First-principles data

DFT-r2SCAN gives WC (space group P6̄m2) (WC-type structure, in shear on (11-20) along [0001], other stresses relaxed) a distance between the W-C neighbours that the load stretches most (at 17.5% shear strain) of 2.409 Å, a distance between the W-C neighbours that the load stretches most (at 21% shear strain) of 2.458 Å, a distance between the W-C neighbours that the load stretches most (at 24.5% shear strain) of 2.509 Å and a distance between the W-C neighbours that the load stretches most (at 28% shear strain) of 2.561 Å.